DFT results

Formula  Symmetry  Functional  Remark  DOS near EF (about ±0.4 eV) [states/eV per atom]
BaCdO2  P4/mmm, No. 123  r2SCAN  doubtful  0.092